First-principles data

| Compound | Symmetry | Method | Remark | Result |
|---|---|---|---|---|
| Mg3MoO6 | R3 | DFT (r2SCAN) | - | formation energy -2.6 eV atom⁻¹ |
| R-3m PdCoO2(01-12) on Pnma PbBi2S4(001) | - | r2SCAN+rVV10 with HSE06 band edges | this method failed a lab check: a barrier's change between two metals on one substrate | Φ_Bn -0.0453 eV; Φ_Bp 1.33 eV |
| P63/mcm Hf5Si3 (10-11) on a Fddd TiSi2 (111) substrate | - | r2SCAN+rVV10 | - | work of separation (WoS) 3.26 J m-2; minimum distance across the interface d_min 2.36 Å; Φ(Hf5Si3) − Φ(TiSi2) -0.928 eV |
| Pm-3m PrHg (100) on top of P4/nmm WO3 (001) | - | r2SCAN+rVV10 with HSE06 band edges | this method failed a lab check: a barrier's change between two metals on one substrate; 4f levels left out | Φ_Bn -0.989 eV; Φ_Bp 2.65 eV |
| InAlSe3 | P61 | derived from HSE06 and from an estimate of the branch point (r2SCAN+rVV10) | - | shifted branch-point energy relative to the conduction band minimum -1.133 eV |
| NaNb6Te8 | P-3 | DFT (r2SCAN) | - | computed electronic band gap 0.0 eV |
| I4/mmm Bi2O2Se (112) on a Fd-3m Si (111) substrate, lattice match 3 | - | r2SCAN+rVV10 | - | minimum distance across the interface d_min 1.64 Å |
| interface between Pt (001) and SrO (001) (rock salt type) | - | r2SCAN+rVV10 | - | interfacial spacing d 2.48 Å |